Computed values

Within HSE06-D3(BJ)//r2SCAN+rVV10, the reaction O-Ta(NtBu)(NMe2)2* + NH3 → O-Ta(NtBu)(NH2)(NMe2)* + HNMe2 (co-reactant's ligand exchange; following O-H* + Ta(NtBu)(NMe2)3 → O-Ta(NtBu)(NMe2)2* + HNMe2; the grafted Ta is bonded to one O of the surface) on α-cristobalite SiO$_{2}$(101) surface with 4.9 single silanol groups/nm² (cell area 1.63 nm²) is found to have a calculated energy gap of the unreacted thin slab including surface states of 5.11 eV, a top of the slab's occupied states referenced to vacuum before the step of -5.97 eV, a slab LUMO energy relative to vacuum before the reaction step of -0.86 eV, a calculated band gap E$_{g}$ of the thin slab with surface states at the transition-state geometry of 5.05 eV, a calculated final-state band gap E$_{g}$ of the thin slab (with surface states, without any gas-phase product) of 5.46 eV and an E$_{HOMO}$ (slab, vs. vacuum, after reaction, any gas product removed) of -6.37 eV.
Within r2SCAN+rVV10, the reaction SiH2Cl2(g) → SiH2Cl* + Cl* (dissociative adsorption; SiH2Cl goes to the N atom and Cl to the Al atom) at two bonded surface atoms (bare Al and bare N) on clean AlN(11-20) (1.07 nm² cell) (remark: its k-points omit Γ, so the gap may be too wide) is found to have a calculated energy gap of the unreacted thin slab including surface states of 4.03 eV and a calculated final-state thin-slab band gap (products adsorbed, surface states included) of 3.50 eV.
The reaction Si-H* + Sn(iPr)(NMe2)3 → Si-Sn(iPr)(NMe2)2* + HNMe2 (ligand exchange on a hydrogen-ended surface) on H:Si(100)-2×1 with both atoms of every dimer singly terminated (cell area 1.18 nm²) was studied in HSE06-D3(BJ)//r2SCAN+rVV10 (remark: its k-points omit Γ, so the gap may be too wide), where its calculated energy gap of the unreacted thin slab including surface states equals 2.12 eV, its top of the slab's occupied states referenced to vacuum before the step equals -5.50 eV, its slab LUMO energy relative to vacuum before the reaction step equals -3.38 eV, its calculated band gap E$_{g}$ of the thin slab with surface states at the transition-state geometry equals 2.05 eV, its calculated final-state band gap E$_{g}$ of the thin slab (with surface states, without any gas-phase product) equals 2.01 eV and its E$_{HOMO}$ (slab, vs. vacuum, after reaction, any gas product removed) equals -5.19 eV.
The reaction O-H* + GeF4 → O-GeF3* + HF (first ligand exchange) on hydroxylated monoclinic HfO$_{2}$($\bar{1}$11) surface bearing 2.3 terminal OH and 2.3 bridging OH per nm² (cell area 1.31 nm²) was studied in HSE06-D3(BJ)//r2SCAN+rVV10, where its calculated energy gap of the unreacted thin slab including surface states equals 5.93 eV, its top of the slab's occupied states referenced to vacuum before the step equals -7.75 eV, its slab LUMO energy relative to vacuum before the reaction step equals -1.82 eV, its calculated band gap E$_{g}$ of the thin slab with surface states at the transition-state geometry equals 5.90 eV, its calculated final-state band gap E$_{g}$ of the thin slab (with surface states, without any gas-phase product) equals 5.93 eV and its E$_{HOMO}$ (slab, vs. vacuum, after reaction, any gas product removed) equals -8.37 eV.
The reaction AsH2* + H* → AsH* + H2(g) (elimination from an adsorbed fragment; the group's H leaves with the other site's H) at two bonded surface atoms (Ge-AsH2 and Ge-H) on otherwise H-terminated Si(110) (cell area 1.25 nm²) was studied in HSE06-D3(BJ)//r2SCAN+rVV10 (remark: its k-points omit Γ, so the gap may be too wide; the path's product lies well above the lowest), where its calculated final-state band gap E$_{g}$ of the thin slab (with surface states, without any gas-phase product) equals 1.41 eV, its E$_{HOMO}$ (slab, vs. vacuum, after reaction, any gas product removed) equals -5.26 eV and its vacuum-aligned lowest empty level of the slab after reaction and purge of any gaseous product equals -3.85 eV.
The etch step *AlCl2 + HCl(g) → *AlCl2-Cl + H (on 1 O) (HCl splitting its H-Cl bond; once the site has reacted with 2 HCl) on clean amorphous Al$_{2}$O$_{3}$ surface (at a site with one Al that starts bonded to O at 1.84, O at 1.87, O at 1.90, Cl at 2.12 and Cl at 2.39 Å, 1.11 nm² cell) was studied in HSE06-D3(BJ)//r2SCAN+rVV10 (remark: one patch of a glass that a learned potential made), where its calculated E$_{gap}$ (thin slab, incl. surface states, before reaction) equals 4.60 eV, its highest occupied orbital energy of the initial slab on the absolute vacuum scale equals -8.25 eV, its lowest unoccupied level of the slab relative to the vacuum level before reaction equals -3.65 eV, its calculated energy gap E$_{g}$ of the thin slab with its surface states at the transition state equals 4.60 eV and its calculated electronic band gap of the product-adsorbed thin slab, with surface states included equals 4.67 eV.
The etch step (*N)2(*NH)Si(NH2) + HF(g) + H2O(g) → (*N)2(*NH)SiF + H2O(g) + NH3(g) (HF replacing NH2, with H2O as the proton's relay) on amorphous Si$_{3}$N$_{4}$ surface terminated with 4.3 NH$_{2}$ and 4.3 NH per nm² (initial d(Si-N) = 1.71, 1.71, 1.81, 1.85 Å at the reacting Si, 1.71 Å bond broken, cell area 1.16 nm²) was studied in HSE06-D3(BJ)//r2SCAN+rVV10 (remark: one patch of a glass that a learned potential made; one site of one small amorphous model; the surface is metastable, as it has a lower form), where its calculated E$_{gap}$ (thin slab, incl. surface states, before reaction) equals 4.34 eV, its highest occupied orbital energy of the initial slab on the absolute vacuum scale equals -5.17 eV and its lowest unoccupied level of the slab relative to the vacuum level before reaction equals -0.83 eV.
Within HSE06-D3(BJ)//r2SCAN+rVV10, the etch step (*Ge)(*GeH)2GeH + H(g) → Ge-H-Ge, with the radical bridging the two atoms whose bond has parted (H• breaking the Ge-Ge chain bond) on Ge(110), with one H on each top Ge atom (1.36 nm² cell) (remark: its k-points omit Γ, so the gap may be too wide) is found to have a calculated E$_{gap}$ (thin slab, incl. surface states, before reaction) of 2.47 eV, a highest occupied orbital energy of the initial slab on the absolute vacuum scale of -5.13 eV, a lowest unoccupied level of the slab relative to the vacuum level before reaction of -2.66 eV, a calculated electronic gap of the thin product slab (surface states included, no gas-phase products present) of 1.04 eV, a vacuum-aligned highest occupied level of the product slab, free of gaseous products of -4.33 eV and a lowest unoccupied eigenvalue of the reacted slab, referenced to the vacuum level, with no gas-phase products present of -3.28 eV.